CaPd₂Ga₂ intermetallic (I4/mmm, No. 139) by GGA-PBEsol -> shear modulus 29 GPa, Young modulus 79 GPa
Ta₃Sc₂KO₂N₃ (P3m1, No. 156) by r²SCAN -> density 9.15 g/cm³, formation energy with respect to competing phases 84 meV per atom, cohesive energy (E_coh) 6.76 eV/atom, N(EF) 0.18 per eV per atom
PbCdO₃·H₂O (013) surface (Amm2, No. 38) by r²SCAN -> surface energy 0.61 J/m2
NbIrTi₇Hf₁₅O₄₈ (Cmm2, No. 35) by r2SCANh -> volume 11.8 A^3/atom
SrCr3O4 (Pm-3n) by r²SCAN -> maximum local moment m_max 3.05 μB, μ0M 1.41 T
Mg₁₃Cu₁₅Be₅ intermetallic (P3m1, No. 156) by GGA-PBEsol -> volume 14.0 A^3/atom
vanadium nickel oxide V₃NiO (Cmcm, No. 63) by r²SCAN -> B0 174 GPa
Sc₆GeTe₅ (101̄) surface (C2/m, No. 12) by r²SCAN -> surface energy 0.47 J/m2
Ni₂₆RuPt₅₀Zn intermetallic (P3, No. 143) by r²SCAN -> formation energy per atom -0.14 eV/atom
AlV(P2O7)2 (P21), (001) surface by r2SCAN+rVV10 (remark: a learned potential puts a cut that couldn't be used 0.16 J/m² lower) -> ionization potential (semilocal DFT) 9.15 eV, semilocal electron affinity χ = E_vac − EC 7.76 eV
aluminum sulfide Al₂S₃ (R3̄c, No. 167) by a search for surface states (r2SCAN) -> theoretical combined extension of occupied and unoccupied surface states into the gap 0.60 eV, theoretical energy by which filled surface states extend into the bandgap 0.13 eV, theoretical intrusion of empty surface bands into the bulk gap 0.47 eV
GaSc₂ZnCuO₆ (R3m, No. 160) by r²SCAN -> B0 173 GPa
Al₂Ni₂NaGe₂SbO₁₂ (P1̄, No. 2) by r2SCAN+U -> density 4.49 g/cm³, formation energy with respect to competing phases 33 meV per atom
ScCu₄Cd intermetallic (F4̄3m, No. 216) by r²SCAN -> average energy of a set of vacancies 1.34 eV
HgXe₃₅ (112̄3) surface (P6̄m2, No. 187) by r2SCAN+rVV10 -> surface energy 0.07 J/m2
CuAsS₂ (015) surface (Pnma, No. 62) by r2SCAN+rVV10 -> surface energy 0.39 J/m2